{"formula": "Li2Cu2HfSe4", "sg": "Pban", "xc": "PBE", "net spin moment [μB per atom]": 0.0}
{"formula": "CaTlSn2", "sg": "P4/mmm", "xc": "r²SCAN", "atomic volume [Å3/atom]": 27}
{"formula": "FePO4", "sg": "C2221", "xc": "r²SCAN+U", "calculated lowest direct bandgap [eV]": 3.11}
{"formula": "KRuS2", "sg": "I-42d", "xc": "r²SCAN", "mass density [g/cc]": 3.55, "atomisation energy per atom [eV atom⁻¹]": 4.00, "N(EF) [per eV per atom]": 0.487}
{"formula": "Ni2HfO4", "sg": "I41/a", "xc": "r²SCAN", "net spin moment [μB per atom]": 0.0}
{"formula": "RbLiS", "sg": "P4/nmm", "xc": "r²SCAN+rVV10", "K0 [GPa]": 29}
{"formula": "Hf2Ga3", "sg": "Fdd2", "xc": "r²SCAN", "mass density [g/cc]": 10.83, "signed distance to the hull of all other phases (positive above) [meV/atom]": -18, "atomisation energy per atom [eV atom⁻¹]": 4.81, "N(EF) [per eV per atom]": 0.42}
{"formula": "Hg2CdF4", "sg": "P4/nmm", "xc": "r²SCAN", "net spin moment [μB per atom]": 0.0}
{"formula": "CsSr2Br5", "sg": "I4/mcm", "xc": "HSEsol", "calculated VBM–CBM gap [eV]": 5.7}
{"formula": "Sc2Pt3Zn", "sg": "P-3m1", "xc": "r²SCAN", "heat of formation [eV atom⁻¹]": -1.1}
{"formula": "Ni3O4", "sg": "C2/m", "xc": "r²SCAN+U", "calculated VBM–CBM gap [eV]": 0.0}
{"formula": "Mg2Cr(PO4)2", "sg": "P-1", "xc": "r²SCAN+U", "remark": "the magnetic order is undecided", "maximum atomic magnetic moment μ_max [μ_B]": 3.08, "magnetization [T]": 0.32, "energy of the lowest non-ferromagnetic order relative to the ferromagnetic state [meV per magnetic atom]": 0.0}